First-principles data

When Mg2O(CN2) (space group C2/m) is calculated with r2SCAN+rVV10, the theoretical smallest valence-to-conduction band separation at the same k-point is 4.57 eV.